Task: estimate the r2SCAN+U result for monoclinic BaCuPdF6 (C2).
Answer: Bader partial charge averaged over Ba sites 1.77 e, Bader partial charge averaged over Cu sites 1.44 e, Bader partial charge averaged over Pd sites 1.30 e and Bader partial charge averaged over F sites -0.75 e

Task: estimate the r²SCAN result for Mg3AuZn2 (P4/mmm).
Answer: Bader partial charge averaged over Mg sites 1.57 e, Bader partial charge averaged over Au sites -1.91 e and Bader partial charge averaged over Zn sites -1.40 e

Task: estimate the r²SCAN result for CaPd5P (P4/mmm).
Answer: Bader partial charge averaged over Ca sites 1.32 e, Bader partial charge averaged over Pd sites -0.28 e and Bader partial charge averaged over P sites 0.06 e

Task: estimate the r²SCAN result for monoclinic Ag4P2S7 (C2/c).
Answer: Bader partial charge averaged over Ag sites 0.48 e, Bader partial charge averaged over P sites 1.47 e and Bader partial charge averaged over S sites -0.70 e